Calculated properties

DD-PBE0 on HSE06 geometries run on monoclinic ZrO2 (P21/c), Ge on Zr's site next to interstitial F, charge 0, spin 1/2, about C1 symmetry, nucleus: Zr with 8 O at 2.05 to 2.38 Å, 2.23 Å from the atom with the most spin (remark: a lower, rearranged state exists; the isotropic part is numerically unsure by about 3 MHz; the isotropic part lacks core polarization) finished: isotropic ⁹¹Zr hyperfine coupling a = 12.8 MHz
DD-PBE0 on HSE06 geometries run on ordered Hf₀.₅Zr₀.₅O₂ (Pc, no. 7), zinc substituting for hafnium (ZnHf), polar orthorhombic phase, Hf and Zr in alternate (001) planes, charge -1, spin 1/2, about C1 symmetry, nucleus: Zr with 7 O at 2.01 to 2.28 Å, 2.28 Å from the atom with the most spin (remark: this charge is never the stable one; the isotropic part is numerically unsure by about 3 MHz; the isotropic part lacks core polarization) finished: isotropic ⁹¹Zr hyperfine coupling a = 8.14 MHz